[r2SCAN+rVV10] free-standing (001) slab of polar orthorhombic (Pca21) ZrO2 with 6 cation layers, c-axis polarization, 1×2 cell (53 Å²) containing 1 O vacancy and 1 Sr in place of Zr, the dopants in the outermost cation plane on the P− side, with 2 OH⁻ adsorbed on P+ and 2 H⁺ on P− (remark: not checked against measurements): mean change on doping in the bond vectors of cation layer 1 (counted from the polarization's positive face) = 0.00 Å, mean change on doping in the bond vectors of cation layer 2 (counted from the polarization's positive face) = 0.01 Å, mean change on doping in the bond vectors of cation layer 3 (counted from the polarization's positive face) = 0.02 Å, mean change on doping in the bond vectors of cation layer 4 (counted from the polarization's positive face) = 0.07 Å, mean change on doping in the bond vectors of cation layer 5 (counted from the polarization's positive face) = 0.30 Å, mean change on doping in the bond vectors of cation layer 6 (counted from the polarization's positive face) = 0.65 Å
[r2SCAN+rVV10] (100)-oriented freestanding β-Ga2O3 (C2/m) film 6 cation layers thick, indexed with a 12.2 × 3.0 × 5.8 Å unit cell, 2×1 lateral cell, unpassivated faces, 2 Zn at Ga sites plus 1 vacant O site per 35 Å² cell, dopants in the outermost cation layer (remark: not checked against measurements): mean change on doping in the bond vectors of cation layer 1 (counted from the face near the dopants) = 0.64 Å, mean change on doping in the bond vectors of cation layer 2 (counted from the face near the dopants) = 0.06 Å, mean change on doping in the bond vectors of cation layer 3 (counted from the face near the dopants) = 0.01 Å, mean change on doping in the bond vectors of cation layer 4 (counted from the face near the dopants) = 0.00 Å, mean change on doping in the bond vectors of cation layer 5 (counted from the face near the dopants) = 0.00 Å, mean change on doping in the bond vectors of cation layer 6 (counted from the face near the dopants) = 0.00 Å
[r2SCAN+rVV10] unsupported 6-cation-layer HfO2 (-111) slab cleaved from the monoclinic P21/c phase, no adsorbates, 1 La substituting for Hf and 1 H_i per 44 Å² supercell, dopants in the outermost cation plane (remark: not checked against measurements): mean change on doping in the bond vectors of cation layer 1 (counted from the face near the dopants) = 0.30 Å, mean change on doping in the bond vectors of cation layer 2 (counted from the face near the dopants) = 0.07 Å, mean change on doping in the bond vectors of cation layer 3 (counted from the face near the dopants) = 0.02 Å, mean change on doping in the bond vectors of cation layer 4 (counted from the face near the dopants) = 0.01 Å, mean change on doping in the bond vectors of cation layer 5 (counted from the face near the dopants) = 0.01 Å, mean change on doping in the bond vectors of cation layer 6 (counted from the face near the dopants) = 0.01 Å
[r2SCAN+rVV10] free-standing (101) slab of tetragonal (P42/nmc) ZrO2 with 6 cation layers, indexed on a 3.6 × 3.6 × 5.2 Å cell, with 2 H2O taken up on each face, doped with 1 Ge for Zr per 45 Å² cell, dopants in the second cation layer (remark: not checked against measurements): mean change on doping in the bond vectors of cation layer 1 (counted from the face near the dopants) = 0.50 Å, mean change on doping in the bond vectors of cation layer 2 (counted from the face near the dopants) = 0.28 Å, mean change on doping in the bond vectors of cation layer 3 (counted from the face near the dopants) = 0.15 Å, mean change on doping in the bond vectors of cation layer 4 (counted from the face near the dopants) = 0.05 Å, mean change on doping in the bond vectors of cation layer 5 (counted from the face near the dopants) = 0.02 Å, mean change on doping in the bond vectors of cation layer 6 (counted from the face near the dopants) = 0.02 Å
[r2SCAN+rVV10] unsupported 6-cation-layer ZrO2 (-111) slab cleaved from the monoclinic P21/c phase, clean surfaces, 1 Ba substituting for Zr and 1 O vacancy per 44 Å² cell, dopants in the surface cation layer (remark: not checked against measurements): mean change on doping in the bond vectors of cation layer 1 (counted from the face near the dopants) = 0.54 Å, mean change on doping in the bond vectors of cation layer 2 (counted from the face near the dopants) = 0.08 Å, mean change on doping in the bond vectors of cation layer 3 (counted from the face near the dopants) = 0.02 Å, mean change on doping in the bond vectors of cation layer 4 (counted from the face near the dopants) = 0.00 Å, mean change on doping in the bond vectors of cation layer 5 (counted from the face near the dopants) = 0.00 Å, mean change on doping in the bond vectors of cation layer 6 (counted from the face near the dopants) = 0.01 Å
[r2SCAN+rVV10] a free-standing (001) film of 6 cation layers cut from polar orthorhombic (Pca21) Hf0.5Zr0.5O2, polar axis c, Hf and Zr in alternate planes, 1×2 cell, with 2 × (OH⁻ added on the positive face and H⁺ added on the negative face), doped with 1 Si for Hf per 53 Å² cell, dopants in the middle layers (remark: not checked against measurements; the doped film is only metastable): mean change on doping in the bond vectors of cation layer 1 (counted from the polarization's positive face) = 0.09 Å, mean change on doping in the bond vectors of cation layer 2 (counted from the polarization's positive face) = 0.10 Å, mean change on doping in the bond vectors of cation layer 3 (counted from the polarization's positive face) = 0.25 Å, mean change on doping in the bond vectors of cation layer 4 (counted from the polarization's positive face) = 0.34 Å, mean change on doping in the bond vectors of cation layer 5 (counted from the polarization's positive face) = 0.13 Å, mean change on doping in the bond vectors of cation layer 6 (counted from the polarization's positive face) = 0.08 Å
[r2SCAN+rVV10] free-standing TiO2(110) thin film (rutile, P42/mnm, 6 cation layers), unpassivated slab, 2×1 in-plane supercell, 1 Ge in place of Ti per 38 Å², dopants in the second cation plane (remark: not checked against measurements): mean change on doping in the bond vectors of cation layer 1 (counted from the face near the dopants) = 0.01 Å, mean change on doping in the bond vectors of cation layer 2 (counted from the face near the dopants) = 0.06 Å, mean change on doping in the bond vectors of cation layer 3 (counted from the face near the dopants) = 0.02 Å, mean change on doping in the bond vectors of cation layer 4 (counted from the face near the dopants) = 0.01 Å, mean change on doping in the bond vectors of cation layer 5 (counted from the face near the dopants) = 0.00 Å, mean change on doping in the bond vectors of cation layer 6 (counted from the face near the dopants) = 0.00 Å
[r2SCAN+rVV10] free-standing (100) slab of polar orthorhombic (Pca21) Hf0.5Zr0.5O2 with 6 cation layers, polar axis c, Hf and Zr in alternate planes, 1×2 cell, bare, doped with 1 La for Hf and 1 interstitial H per 51 Å² cell, dopants in the outermost cation layer at the face with the lower vacuum level before doping (remark: not checked against measurements; the doped film is only metastable): mean change on doping in the bond vectors of cation layer 1 (counted from the face with the higher vacuum level before doping) = 0.00 Å, mean change on doping in the bond vectors of cation layer 2 (counted from the face with the higher vacuum level before doping) = 0.01 Å, mean change on doping in the bond vectors of cation layer 3 (counted from the face with the higher vacuum level before doping) = 0.01 Å, mean change on doping in the bond vectors of cation layer 4 (counted from the face with the higher vacuum level before doping) = 0.03 Å, mean change on doping in the bond vectors of cation layer 5 (counted from the face with the higher vacuum level before doping) = 0.11 Å, mean change on doping in the bond vectors of cation layer 6 (counted from the face with the higher vacuum level before doping) = 0.35 Å